First-principles data

PBE0-D4//rev-vdW-DF2 run on gaseous Ag2(thd)2(PEt3)2 in the saturated vapor over solid Ag2(thd)2(PEt3)2, P-1 molecular crystal with 2 formula units in the primitive unit cell (remark: the same calculation in rev-vdW-DF2 missed its lab check on differences between like compounds; melting and decomposition are ignored; this method overstates metal-organics' vapor pressures, on average over tenfold; a very soft mode may overstate the entropy and pressure) finished: mole fraction at the temperature giving a vapor pressure of 1 Torr = 0.0022
PBE0-D4//rev-vdW-DF2 run on gaseous AgC10H19N2 in the saturated vapor over solid Ag2(C10H19N2)2 (C10H19N2 has SMILES CC(C)(C)N=C1CCC(C)(C)[N-]1), P21/c molecular crystal with 2 formula units in the primitive unit cell (remark: the same calculation in rev-vdW-DF2 missed its lab check on differences between like compounds; melting and decomposition are ignored; this method overstates metal-organics' vapor pressures, on average over tenfold; a very soft mode may overstate the entropy and pressure) finished: mole fraction at the temperature giving a vapor pressure of 1 Torr = 2.1e-12
r2SCAN+rVV10//rev-vdW-DF2 run on gaseous GaC8ClH19N in the saturated vapor over solid Ga2(NEt2)2(tBu)2Cl2, molecular crystal, space group P-1, Z = 1 in the primitive cell (remark: the same calculation in rev-vdW-DF2 missed its lab check on differences between like compounds; melting and decomposition are ignored; a very soft mode may overstate the entropy and pressure) finished: mole fraction at the temperature giving a vapor pressure of 1 Torr = 0.0017
r2SCAN-D4//rev-vdW-DF2 run on gaseous MoC4F6O4 in the saturated vapor over solid Mo2(O2CCF3)4, molecular crystal, space group P-1, Z = 1 in the primitive cell (remark: the same calculation in rev-vdW-DF2 missed its lab check on differences between like compounds; melting and decomposition are ignored; this method overstates metal-organics' vapor pressures, on average over tenfold; a very soft mode may overstate the entropy and pressure) finished: mole fraction at the temperature giving a vapor pressure of 1 Torr = 9.5e-27
r2SCAN-D4//rev-vdW-DF2 run on gaseous In2(mmp)2(Me)4 in the saturated vapor over solid In2(mmp)2(Me)4, P21/c molecular crystal with 2 formula units in the primitive unit cell (remark: the same calculation in rev-vdW-DF2 missed its lab check on differences between like compounds; melting and decomposition are ignored; this method overstates metal-organics' vapor pressures, on average over tenfold) finished: mole fraction at the temperature giving a vapor pressure of 1 Torr = 1
PBE0-D4//rev-vdW-DF2 run on gaseous Nb2(OiPr)8(OMe)2 in the saturated vapor over solid Nb2(OiPr)8(OMe)2, molecular crystal, space group P-1, 1 formula unit per primitive cell, hypothetical packing copied from the Ta analogue (remark: the same calculation in rev-vdW-DF2 missed its lab check on differences between like compounds; melting and decomposition are ignored; this method overstates metal-organics' vapor pressures, on average over tenfold; a very soft mode may overstate the entropy and pressure) finished: mole fraction at the temperature giving a vapor pressure of 1 Torr = 0.092
r2SCAN-D4//rev-vdW-DF2 run on gaseous Mo2Cl10 in the saturated vapor over solid Mo2Cl10, P21/c molecular crystal with 4 formula units in the primitive unit cell (remark: the same calculation in rev-vdW-DF2 missed its lab check on differences between like compounds; melting and decomposition are ignored; the crystal's vibrations may need more k-points; the crystal's electronic state is unsure) finished: mole fraction at the temperature giving a vapor pressure of 1 Torr = 0.00012